Q: What does optPBE-vdW give for a Hf<sub>2</sub>Ni<sub>2</sub>Zn<sub>3</sub>(100) slab in C2/m (8.2-Å-thick slab)?
A: The calculated band gap E<sub>g</sub> is 0.00 eV.

Task: estimate the r2SCAN meta-GGA result for a Hf<sub>3</sub>Zr<sub>2</sub>CN<sub>4</sub>(110) slab in I4/mmm (4.5-Å-thick slab).
Answer: calculated band gap E<sub>g</sub> 0.00 eV

Q: What does HSE06 hybrid DFT give for SrMgGaGe<sub>2</sub> in I-4m2?
A: The calculated band gap E<sub>g</sub> is 0.00 eV.

Q: What does r2SCAN+SOC give for an Y<sub>3</sub>Ge<sub>2</sub>(101) slab in P4/mbm (3.7-Å-thick slab)?
A: The calculated band gap E<sub>g</sub> is 0.00 eV.

Q: What does HSE06 hybrid DFT give for Ba<sub>4</sub>HfZrO<sub>8</sub> in Cmmm?
A: The calculated band gap E<sub>g</sub> is 4.82 eV.

Task: estimate the HSE06 hybrid DFT result for Li<sub>8</sub>Ba<sub>2</sub>Bi<sub>3</sub>Sb in Pm.
Answer: calculated band gap E<sub>g</sub> 0.86 eV

Task: estimate the HSE06 hybrid DFT result for a Cu<sub>2</sub>CdSiS<sub>3</sub>Se(010) slab in Cm (7.7-Å-thick slab).
Answer: calculated band gap E<sub>g</sub> 2.64 eV

Task: estimate the r2SCAN meta-GGA result for the (11-20) surface of C40 VSi2 in P6222 (9.8 Å film).
Answer: calculated band gap E<sub>g</sub> 0.00 eV
In the lab, bulk VSi2 (P6222) shows a band gap of 0 eV (a metal, no gap).

Q: What does DFT (PBEsol) give for a film with its surfaces parallel to the (001) planes of HfAg (roughly 13 Å in thickness, outermost Hf sites occupied by Ti)?
A: The calculated band gap E<sub>g</sub> is 0.00 eV.

Q: What does DFT (PBEsol) give for a WIr<sub>3</sub>(100) slab in Pmmn (8.7-Å-thick slab)?
A: The calculated band gap E<sub>g</sub> is 0.00 eV.

Q: What does DFT (PBEsol) give for a CaMgAgGa(110) slab in F-43m (12.2-Å-thick slab)?
A: The calculated band gap E<sub>g</sub> is 0.00 eV.

Q: What does HSE12s give for a Sr<sub>5</sub>MgIn<sub>4</sub>(110) slab in P4/mmm (11.4-Å-thick slab)?
A: The calculated band gap E<sub>g</sub> is 0.00 eV.